DFT results

Task: estimate the DFT-PBE result for rhombohedral IKO3 (#160) (remark: without LO-TO splitting).
Answer: top zone-centre optical mode 708 cm⁻¹

Q: What does DFT-r2SCAN give for orthorhombic Bi2NbTa (#44)?
A: The compression modulus is 121 GPa.

Q: What does DFT-PBE give for 2H-aluminum nitride ((10-10)-plane biaxial strain: -0.5%)?
A: The calculated minimum direct band gap is 4.095 eV.
Experimentally, unstrained AlN (P63mc) has a band gap of 6.1 eV (direct).

Task: estimate the DFT-PBEsol result for trigonal AlInN2 (#156) (under biaxial strain of +4.5% in the (0001) plane, other dimensions fixed).
Answer: E_strain 54.24 meV/atom and average of the two in-plane principal stresses (tension taken as positive) 13.75 GPa